{"formula": "ordered In₀.₅Al₀.₅P", "sg": "P4̄m2, No. 115", "case": "Gd replacing Al", "xc": "r2SCAN with HSE06 band edges", "stable dopant charge state q (the only one) [e]": 0.00}
{"formula": "orthorhombic GeSe", "case": "Ba replacing Ge", "xc": "DD-RSH-CAM", "stable dopant charge state q (the only one) [e]": 0.00}
{"formula": "ordered ZnSe₀.₂₅S₀.₇₅", "sg": "P4̄3m, No. 215", "case": "O replacing S, alloy with ordered site occupancies", "xc": "DFT-HSE06", "stable dopant charge state q (the only one) [e]": 0.00}
{"formula": "ordered Ga₀.₈₇₅Al₀.₁₂₅As", "sg": "F4̄3m, No. 216", "case": "Ar interstitial defect, alloy with ordered site occupancies", "xc": "DFT-HSE06", "remark": "a lower state may be missing; this method missed its lab check", "stable dopant charge state q (the only one) [e]": 0.00}
{"formula": "rhombohedral Bi₂Te₃", "sg": "R3̄m, No. 166", "case": "Sb replacing Bi", "xc": "DD-RSH-CAM", "remark": "this method missed its lab check", "stable dopant charge state q (the only one) [e]": 0.00}
{"formula": "ordered Ga₀.₇₅Al₀.₂₅P", "sg": "P4̄3m, No. 215", "case": "B replacing Al, alloy with ordered site occupancies", "xc": "DD-RSH-CAM", "stable dopant charge state q (the only one) [e]": 0.00}
{"formula": "ordered In₀.₂₅Al₀.₇₅As", "sg": "P4̄3m, No. 215", "case": "Gd replacing Al, alloy with ordered site occupancies", "xc": "DFT-HSE06", "stable dopant charge state q (the only one) [e]": 0.00}
{"formula": "ordered Mg₀.₁₂₅Zn₀.₈₇₅Se", "sg": "F4̄3m, No. 216", "case": "Mn replacing Zn, ordered alloy, Wyckoff position 4b, coordinated by 4 Se at an average distance of 2.47 Å", "xc": "r2SCAN with HSE06 band edges", "remark": "a further charge may be stable; this method missed its lab check", "stable dopant charge state q (the only one) [e]": 0.00}
{"formula": "GaSb", "case": "Gd replacing Ga", "xc": "DFT-HSE06", "stable dopant charge state q (the only one) [e]": 0.00}
{"formula": "ordered AlSb₀.₇₅As₀.₂₅", "sg": "P4̄3m, No. 215", "case": "Bi replacing As, alloy with ordered site occupancies", "xc": "r2SCAN+rVV10 with HSE06 band edges", "stable dopant charge state q (the only one) [e]": 0.00}
{"formula": "sinoite (Si₂ON₂)", "case": "Ar interstitial defect", "xc": "r2SCAN with HSE06 band edges", "remark": "the carriers may be the host's own; a lower state may be missing; a further charge may be stable", "stable dopant charge state q (the only one) [e]": 0.00}
{"formula": "ZnTe", "case": "Ca replacing Zn", "xc": "DFT-HSE06", "stable dopant charge state q (the only one) [e]": 0.00}
{"formula": "paraguanajuatite (Bi₂Se₃)", "case": "Er replacing Bi", "xc": "DD-RSH-CAM", "remark": "this method missed its lab check", "stable dopant charge state q (the only one) [e]": 0.00}
{"formula": "galena (PbS)", "case": "Mg replacing Pb", "xc": "DFT-HSE06", "remark": "this method missed its lab check", "stable dopant charge state q (the only one) [e]": 0.00}
{"formula": "CaF2", "sg": "Fm-3m", "case": "interstitial Ar", "xc": "r2SCAN with HSE06 band edges", "remark": "a lower state may be missing", "stable dopant charge state q (the only one) [e]": 0.00}
{"formula": "zinc-blende ZnS", "sg": "F-43m", "case": "Se on S's site", "xc": "DD-RSH-CAM", "stable dopant charge state q (the only one) [e]": 0.00}
{"formula": "BiSbTe₃", "sg": "P2/m, No. 10", "case": "B replacing Sb, alloy with ordered site occupancies", "xc": "r2SCAN+rVV10 with HSE06 band edges", "remark": "a further charge may be stable; this method missed its lab check", "stable dopant charge state q (the only one) [e]": 0.00}